Simulation summary

[HSE06] GaN (gallium mononitride), complex of a Ca atom occupying a Ga lattice site and a S atom occupying a N lattice site (Ca_{Ga}–S_{N}), net spin 1 μB at charge +1 and 0 μB at charge 0: transition level above valence band (+1/0) = 0.28 eV, transition level below conduction band (+1/0) = 2.93 eV
[HSE06//r2SCAN+rVV10] F-adsorbed Si(111) (θ = 5.2 F/nm², clean starting surface: 2×2 with adatoms and rest atoms), removal of one surface atom as SiF4(g), 1.53 nm² cell (remark: not checked against measurements; a rebuilt layer, which a real surface needn't reach; an upper bound): removal energy (at the easiest site found, with any ligands taken from the surface) = 2.27 eV
[HSE06 on r2SCAN geometries] amorphous In-Ga-Zn oxide (In:Ga:Zn = 2:1:2), O atom (bonded to 3 In and 1 Zn at 2.01 to 2.24 Å), defect-free, quenched sample 6 (remark: such values missed their lab check; a learned potential made the glass; the sign means little, as η is near 1): quadrupole coupling C_Q of ¹⁷O = -2.50 MHz
[r2SCAN] 4H-carborundum, complex of a Ti atom occupying a Si lattice site and O at an interstitial site (Ti_{Si}–O_{i}), 4H polytype, charge +1, Cs symmetry, atom: the defect's O, with 1 C, 1 Si and 1 Ti as neighbours: on-site force constant (stiffest axis, with all other atoms held) = 48.4 eV/Å², on-site force constant (middle axis, with all other atoms held) = 21.5 eV/Å², on-site force constant (softest axis, with all other atoms held) = 4.27 eV/Å²